| Formula | Symmetry | Case | Functional | Remark | Result |
|---|---|---|---|---|---|
| Au1 Li10 N3 | P-6m2 | - | r2SCAN+rVV10, averaged at 300 K | - | average effective mass of holes 1.55 m0 |
| orthorhombic Sr2Ge | Pnma | - | r2SCAN+rVV10 | - | highest hole effective mass in any crystal direction 2.65 m0; energy separation to the next band at the valence band maximum 0.01 eV; smallest vertical gap to the next band up among states near the conduction band edge 0.35 eV; minimum splitting between the top two valence bands near the VBM 0.00 eV; mean effective mass m* of the heavier charge carrier 0.62 m0; electron–hole directional contrast 5.6 |
| Lu<sub>5</sub>PtTe<sub>4</sub> | #12 | anion: Te | r2SCAN+rVV10 | - | hydrolysis energy (forming H<sub>2</sub>Te) -0.60 eV per H₂O |
| LaO(IO<sub>3</sub>) | #29 | - | r2SCAN+D4 | - | low-frequency dielectric constant 14 |
| La<sub>6</sub>YI | #187 | - | r2SCAN+rVV10 | - | calculated density 5.94 g cm⁻³; decomposition energy ΔE<sub>d</sub> (compound minus competing phases) 31 meV per atom; energy of cohesion 4.19 eV/atom; electronic DOS g(E<sub>F</sub>) 0.87 per eV per atom |
| La<sub>3</sub>YSb<sub>2</sub> | #115 | - | r2SCAN | - | calculated density 6.34 g cm⁻³; energy of cohesion 4.51 eV/atom; electronic DOS g(E<sub>F</sub>) 0.964 per eV per atom |
| ZrGe2O6 | P-31m | - | HSE06 | - | computed energy band gap 5.4 eV |
| MoOCl<sub>4</sub> | #79 | - | r2SCAN+D4 | - | polar well depth 47.2 meV per atom; polarization switching barrier 47.2 meV per atom |
| ScCu<sub>2</sub>Tl | #225 | - | r2SCAN | - | logarithmic moment ω<sub>log</sub> of the Eliashberg spectral function at the r2SCAN level 9.1 meV; r2SCAN product λ⟨ω²⟩ of EPC constant and mean square phonon frequency 67 meV² |
| Li<sub>2</sub>TiO<sub>3</sub> | #36 | - | HSE06 | - | computed energy band gap 5.8 eV |
| CaBi2 | Cmcm | - | r2SCAN | - | flat-surface solar absorptance 35 %; LSPR quality factor −ε′/ε″ (λ = 250 nm) 0.52; optical reflectance for 250 nm light 47 %; T<sub>vis</sub> (daylight, 10 nm thick film) 27 %; ΔR between polarizations at 250 nm 5 points |
| LuCuS<sub>2</sub> | #14 | - | r2SCAN+rVV10 | - | frequency of the lowest-lying optic mode at the zone centre 67 cm⁻¹; top of the phonon spectrum at Γ with the LO–TO correction applied 345 cm⁻¹ |
| orthorhombic CaPbO<sub>3</sub> | - | - | r2SCAN | without LO-TO splitting | highest phonon wavenumber at q = 0 (without LO–TO splitting) 601 cm⁻¹ |
| Cs<sub>2</sub>SiF<sub>6</sub> | #225 | - | HSE06 | - | computed energy band gap 9.1 eV |
| Li<sub>2</sub>PdH<sub>4</sub> | #64 | - | G0W0 from r2SCAN (with r2SCAN's spin-orbit coupling added) | - | computed direct bandgap E<sub>g</sub>,dir (G0W0 with SOC) 2.11 eV; computed offset of the smallest direct gap above the band gap in G0W0 with SOC 0.27 eV |
| ThHfSn | #129 | - | r2SCAN | - | net magnetization 0.0 μB per atom |